| crystal | system | theory | remark | transition-state energy relative to that on the clean surface, both referenced to the gas phase [eV] |
|---|---|---|---|---|
| reaction HCOOH* → HCO* + OH* on Ru(0001) precovered with 3.1 Me-amd per nm² | 1.59 nm² cell, Me-amd: N,N'-dimethylacetamidinate | rev-vdW-DF2 | this method missed its lab check on clean surfaces' barriers; it binds differently on the clean surface; the clean surface's cell may differ in width | 0.59 |